Simulation summary

At the r2SCAN meta-GGA level, low-density amorphous InGaZnO$_4$ (5.24 g/cm³) with one O atom replaced by F (O site, d(O–Zn) = 2.02, 2.04 Å and d(O–In) = 2.22, 2.23 Å in the pristine structure) (remark: a learned potential made the glass; not checked against measurements; one site in one model) shows a reaction energy ΔE for V_O (charge 0) + ½F$_2$ → filled site (charge +1) with E$_F$ at the conduction band minimum (negative if favourable) of -5.20 eV and a reaction energy ΔE for V_O (charge +2) + ½F$_2$ → filled site (charge +1) with E$_F$ at the conduction band minimum (negative if favourable) of -4.91 eV.
At the HSE06-D3(BJ)//r2SCAN+rVV10 level, the reaction [C4H10O3P]* + Mo(cht)(CO)3 → [C4H10O3P]Mo(cht)(CO)2* + CO (Mo(cht)(CO)3 = tricarbonyl(cycloheptatriene)molybdenum) at a full inhibitor layer of butylphosphonic acid (bound by BuPO3H2 + OH* → PC4H10O3* + H2O; 3.4 per nm²), less one molecule per cell, on OH-terminated amorphous SiO$_2$ (4.1 OH nm⁻²) (supercell area of 1.45 nm²) (remark: not checked against measurements; an unconfirmed saddle; one patch of a glass that a learned potential made; the slab has a lower form) shows a TS energy relative to separated reactants of 0.62 eV and an activation barrier from the adsorbed state of 1.33 eV.